According to HSE03, a 2D form of Hf$_{2}$N$_{2}$ClBr (R3m) (3-layer-thick film) has a calculated E$_{g}$^dir of 2.777 eV.
According to HSEsol, the (0001) SrCd$_{2}$As$_{2}$ surface (P-3m1) (thickness t = 7.3 Å) has a calculated E$_{g}$^dir of 1.029 eV.
At the PBE level, the (010) surface of Mg2SnO4 (Pbam) (14.7 Å film) shows a calculated E$_{g}$^dir of 2.952 eV.
According to rVV10, rock-salt cesium chloride has a calculated E$_{g}$^dir of 4.382 eV. Experiment gives CsCl (Pm-3m) a band gap of 8.3 eV.
At the HSE06@PBE level, the (11-20) InGaAlN$_{3}$ surface (P3m1) (thickness t = 8.2 Å) shows a calculated E$_{g}$^dir of 1.936 eV.
At the HSE06@PBE level, GaAl$_{2}$P$_{3}$ (I-4m2) shows a calculated E$_{g}$^dir of 2.592 eV.
At the PBE+D3(BJ) level, SbScSe$_{2}$Te (R3m) shows a calculated E$_{g}$^dir of 0.627 eV.
According to PBE, the (010) face of alumotantite (aluminium tantalate) (thickness t = 17.1 Å) has a calculated E$_{g}$^dir of 3.335 eV.